Calculated properties

## SnGe6Se3Te4 (R3m, no. 160)
r2SCAN+rVV10 results
mean atomic volume: 25.9 Å^3/atom

## RbLiPtF6 (P-31m)
AM05 results
mean atomic volume: 16.0 Å^3/atom

## Ir2Co2PdAl5 (C2/m)
PET-OMat-S (machine-learned potential) results
mean atomic volume: 13.2 Å^3/atom

## W2S3I2Br2 (P1, no. 1)
rev-vdW-DF2 results
mean atomic volume: 29.2 Å^3/atom